When Hf₀.₅Zr₀.₅O₂ (polar orthorhombic, Pca2_1) co-doped with La on 6.25% and Ge on 3.12% of cation sites, with charge-compensating vacancies on 1.56% of the O sublattice (zero external stress, random alloy modelled by one Zr₁₅Hf₁₄La₂GeO₆₃ SQS) is calculated with r2SCAN+rVV10, the mean Bader charge on La atoms is 2.15 e, the mean Bader charge on Hf atoms is 2.72 e, the mean Bader charge on Zr atoms is 2.69 e, the mean Bader charge on Ge atoms is 2.45 e and the mean Bader charge on O atoms is -1.35 e.
When the coincidence interface of tetragonal MoSi2(110) with two sheets of graphene (4:13 surface unit cell match, twist angle 13.9°, graphene strain 2.1% and 1.8%) is calculated with r2SCAN+rVV10 (remark: an idealized interface; its dispersion energy is unsure), the closest approach of Mo and C atoms across the interface is 3.40 angstrom and the closest approach of Si and C atoms across the interface is 3.37 angstrom.
When HF₂⁻ attack on Si(SiH₃)F₂-H (a cluster representing silicon) with Si–H cleavage in water (3 additional explicit H₂O, etchant at 1 mol L⁻¹, associative reaction path) is calculated with B3LYP-D4/C-PCM (remark: this method missed its lab check), the free energy difference at 25 °C between the two points that fix the ωB97M-V barrier (upper minus lower) is 45.6 kJ/mol.
When atomic F adsorbed on 4H-SiC(0001), with one H on each top Si atom (coverage 1.02 per nm²) is calculated with rev-vdW-DF2//r2SCAN+rVV10 (remark: not checked against measurements; at best metastable, as a reacted form is lower in r2SCAN+rVV10; a bond of the surface opens), the Ead (negative values indicate attraction to the surface) is -2.21 eV and the ΔE_ads relative to ½ F₂(g) is -1.03 eV.
We ran LAK + Landauer transport on Ag at the Σ17 (410)[001] symmetric tilt grain boundary in fcc Cu (substitutional (Cu replaced), solute loading 3.79 atoms per nm²) (remark: the same calculation in r2SCAN missed its lab check on pure metals' clean boundaries; may not be converged) and found that its additional specific resistance due to the solute is 0.033 fΩ m², its RA product is 0.166 fΩ m², its electron reflection coefficient R (mean) is 15.8 % and its G/A (Landauer) is 0.9528 ×10¹⁵ S/m².
When the gas-phase dissociative electron attachment e⁻ + SnMe2(SiH3) → SnMe2 + SiH3⁻ is calculated with B2GP-PLYP-D3(BJ)//ωB97X-D3(BJ) (remark: not checked against measurements), the 0 K thermochemical limit for the reaction is 0.38 eV.
We ran ωB97M-V//ωB97X-D3(BJ) on the breakup of the free negative ion SeOF₂⁻ into SeOF and F⁻ fragments (remark: not checked against measurements) and found that its dissociation energy (T = 0 K) is 2.35 eV.
We ran transition-state theory on HSE06-D3(BJ)//r2SCAN+rVV10 on the etch step (*N)2SiF2 + H2(g) → (*N)SiHF2 + *NH (H2 breaking the Si-N back bond; once the site has reacted with 1 HF; the site also has a dative bond to *NH2) on β-Si₃N₄ (0001) slab with 6.0 surface NH₂ and 6.0 surface NH per square nanometer (cell area 1.50 nm²) (remark: r2SCAN+rVV10 missed its lab check on barriers) and found that its log10(rate/s⁻¹) per free site, from the gas at 1 Torr and 25 °C is -24.9, its log10(rate/s⁻¹) per free site, from the gas at 1 Torr and 250 °C is -12.7 and its log10(rate/s⁻¹) per free site, from the gas at 1 Torr and 600 °C is -6.3.